Computed values

rock-salt niobium carbide (Fm$\bar{3}$m), neutral nitrogen interstitial, 32-atom cell, from the pure elements | MACE-MPA-0 (machine-learned potential) | energy of formation 3.09 eV